Calculated properties

L12 Pt₃Zr, -0.75% (001) biaxial strain
functional: MS-B86bl
density of states within about 0.2 eV of the Fermi level: 0.122 states/eV per atom
energy relative to the unstrained cell: 2.250 meV/atom
mean in-plane stress, positive in tension: -3.018 GPa

SnZrS₂Te₂ (P3m1), -0.75% [112̄0] uniaxial strain
functional: rVV10
density of states within about 0.2 eV of the Fermi level: 0.283 states/eV per atom
energy relative to the unstrained cell: 0.355 meV/atom
uniaxial stress, positive in tension: -0.475 GPa

ScRuCo2C (P4/mmm)
functional: optB88-vdW
density of states within about 0.2 eV of the Fermi level: 0.430 states/eV per atom
spin polarisation near the Fermi level: -46.12 %
largest spin moment on one atom: 0.532 μB

Cu₂ZrLaSb₂ (P3̄m1), using the LaZrPd₂Sb₂ cell parameters
functional: DFT-PBEsol
density of states within about 0.2 eV of the Fermi level: 0.502 states/eV per atom
Drude plasma energy (mean over directions): 3.365 eV
Drude plasma energy (in the basal plane): 3.012 eV
Drude plasma energy (along c): 3.979 eV
resistivity times mean free path, ρλ (mean over directions): 20.89 10⁻¹⁶ Ω m²
resistivity times mean free path, ρλ (in the basal plane): 28.76 10⁻¹⁶ Ω m²

Rh2As (Fm-3m)
functional: DFT (r2SCAN)
density of states within about 0.2 eV of the Fermi level: 0.344 states/eV per atom
mean Fermi velocity: 8.140 10⁵ m/s
Drude plasma energy (mean over directions): 6.300 eV
resistivity times mean free path, ρλ (mean over directions): 10.37 10⁻¹⁶ Ω m²

LaPdZnGe2 (I-4m2), +2% biaxial strain in the (110) plane, other dimensions held
functional: LDA+SOC
density of states within about 0.2 eV of the Fermi level: 0.272 states/eV per atom

In₂PdHf (P4/mmm)
functional: DFT (LDA)
density of states within about 0.2 eV of the Fermi level: 0.402 states/eV per atom
mean Fermi velocity: 6.052 10⁵ m/s

Mg2Ta2Ti (I4/mmm)
functional: DFT-PBEsol
density of states within about 0.2 eV of the Fermi level: 0.928 states/eV per atom
elastic constant C11: 188.2 GPa
elastic constant C12: 74.46 GPa
elastic constant C13: 51.44 GPa
elastic constant C33: 170.1 GPa
elastic constant C44: 40.70 GPa